Simulation summary

Compound	Space group	System	Theory	Distance from the Rh atom to its nearest neighbour, O (charge 0) [Å]	Displacement of the Rh atom from the lattice site (charge 0) [Å]
corundum-type gallium sesquioxide	-	Rh-for-Ga substitution	HSE06	2.02	0.13
ordered Mg0.5Zn0.5O	Pmc21, No. 26	Rh-for-Mg substitution, ordered phase of the alloy	HSE06	2.12	0.03